DFT results

hexagonal ordered Sn0.5Ge0.5 (space group P63/mmc, hexagonal)
functional: PBEsol
bulk modulus K: 53 GPa